First-principles data

SG4 predicts that the Zn-Pt-In-Al compound Zn4Pt2InAl (P-6m2, no. 187) has an average DOS within approximately ±0.2 eV of the Fermi level of 0.242 states/eV per atom.
DFT (r2SCAN) gives the strontium arsenide Sr4As (Pm-3m, no. 221) (remark: doubtful: the average over energy may be far from the value at the Fermi level itself, and can even change the other way) an average DOS within approximately ±0.2 eV of the Fermi level of 1.227 states/eV per atom.